Computed values

crystal, symmetry, system, theory, remark, result
T′-Nd2CuO4, -, "-3% biaxial strain in the (001) plane, other dimensions held", PBE, doubtful, E_strained − E_unstrained 32.72 meV atom⁻¹
ZrO2, P42/nmc, "+1% uniaxial strain along [001], other dimensions held", rigid-ion Morse (force field), doubtful, E_strained − E_unstrained 2.209 meV atom⁻¹; stress along the uniaxial loading direction (positive for tension) 6.473 GPa
orthorhombic CuH2AsO4, Pna21, "-1.5% uniaxial strain along [010], other dimensions held", PET-OMAD-S (machine-learned potential), -, E_strained − E_unstrained 0.572 meV atom⁻¹; stress along the uniaxial loading direction (positive for tension) -0.963 GPa
trigonal Sn3S2Se, P-3m1, -0.5% uniaxial strain along [11-20], PET-MAD-S 1.6 (machine-learned potential), -, E_strained − E_unstrained 0.100 meV atom⁻¹; stress along the uniaxial loading direction (positive for tension) -0.263 GPa